Q: What does PET-OMAD-S (machine-learned potential) give for rhombohedral In2Al5As4P3 (space group R3m)?
A: The volume is 23 Å³ per atom.

Q: What does DFT-r2SCAN give for Ra2SrCaBr8 (space group C2/m)?
A: The volume is 37 Å³ per atom.

Q: What does vdW-DF give for Hf2GeS4Se2 (space group Cm)?
A: The volume is 26 Å³ per atom.

Q: What does DFT-r2SCAN give for monoclinic K2CdBr2Cl2 (space group C2/m)?
A: The volume is 31 Å³ per atom.